DFT results

HSE06 predicts that Rh incorporated on the Ge sublattice in rutile GeO₂ (P4₂/mnm) (charge 0, spin 1/2, about D2h symmetry, nucleus: O with 2 Ge at 1.88 Å and 1 Rh at 1.93 Å, 1.93 Å from the atom with the most spin, mean of 2 alike) has an isotropic ¹⁷O hyperfine coupling a of -7.31 MHz, an axial ¹⁷O hyperfine coupling b (A∥ = a + 2b) of -15.5 MHz, a quadrupole coupling eQVzz/h of ¹⁷O of 6.81 MHz, a field-gradient asymmetry η of 0.31, a net spin on the atom (in its Voronoi cell) of 0.087 electrons and a net s spin on the atom (in its PAW sphere) of 0.001 electrons.
LDA gives Sc- and V-codoped o-ZrO₂ (Pca2₁), Sc at 6.25% and V at 6.25% of the cation sublattice (unstressed, one Zr₂₈Sc₂V₂O₆₄ SQS, +P to −P along the lowest unconstrained path located, 32 f.u. switched) (remark: not checked against measurements) a switching barrier of 8.2 meV per formula unit.
harmonic transition-state theory on rev-vdW-DF2 gives dissociation of adsorbed AlBrI₂ into AlI₂* and Br* on Al-terminated ZrAl₃(110) (D0₂₃ structure) (remark: this method missed its lab check on barriers) a log10 of the forward rate constant in s⁻¹ (200 °C) of 12.2, a log10 of the forward rate constant in s⁻¹ (300 °C) of 12.3, a log10 of the forward rate constant in s⁻¹ (400 °C) of 12.3, a log10 of the backward rate constant in s⁻¹ (300 °C, per site at unit coverages) of 10.9 and a log10 of the reaction probability per collision from the gas (300 °C) of 0.0.
PBEsol on HSE06 geometries gives the Nb-F pair (Nb_Hf–F_O) in monoclinic HfO₂ (charge 0, spin 1, on the O site with 3 Hf at a mean 2.08 Å, about C1 symmetry, nucleus: Hf with 7 O at 2.02 to 2.26 Å, 3.92 Å from the atom with the most spin) (remark: hardly checked against measurements for such a metal; the isotropic part lacks core polarization) an isotropic ¹⁷⁷Hf hyperfine coupling a of 3.96 MHz and an axial ¹⁷⁷Hf hyperfine coupling b (A∥ = a + 2b) of -0.36 MHz.
rev-vdW-DF2//r2SCAN+rVV10 predicts that the etch step (*Si)2(*SiH)Si(NH2) + HBr(g) → (*Si)2(*SiH)SiBr + NH3(g) (HBr replacing NH2) on Si(100)-(2×1) surface with one NH₂ and one H per dimer (all NH₂ on the same side of the dimer row) (1.18 nm² slab model) (remark: r2SCAN+rVV10 missed its lab check on barriers; a higher saddle may lie on the way; a lower path may exist; the saddle covers only a later part of the step) has an activation barrier (from the adsorbed state) of 0.48 eV and a transition-state energy (relative to the separated reactants) of -0.57 eV.
GGA-PBEsol predicts that the band of the symmetric C-H stretch of CH3 bonded to Al and Rh (one mode per cell) at the reacting site before the step Cl* + AlMe2* → AlMe2Cl (earlier: AlMe2Cl monomer dissociates at its bond to Cl) on uncovered (111) face of rhodium (A_cell = 1.0 nm²) (remark: not checked against measurements) has an infrared intensity (per cell, field normal to the surface) of 1.0 km/mol.
r2SCAN+rVV10 gives the band of the Si-O stretch of OH bonded to Si (mixed with the motion of the slab's own bonds; bend of OH bonded to Si; the higher in wavenumber of 2 such; 3 modes per cell) at the reacting site after the step La-O-H* + HfCl4 → La-O-HfCl3* + HCl (earlier: LaCp3 binds at O-H and loses Cp as CpH, then H2O replaces the grafted group's Cp with OH, releasing CpH (twice)) on α-cristobalite SiO2(101) with 4.9 single silanols per nm² (1.6 nm² cell) (remark: such values missed their lab check in r2SCAN+rVV10; the product may have lower forms) a harmonic wavenumber (intensity-weighted mean) of 972 cm-1 and a harmonic wavenumber with D in place of H of 952 cm-1.
rev-vdW-DF2 predicts that SiH₄_ad + I_ad → SiH₃_ad + HI_ad on HfSi(210) (Si-terminated, b < c < a) (remark: not checked against measurements) has a reaction energy (each species adsorbed separately) of 1.27 eV.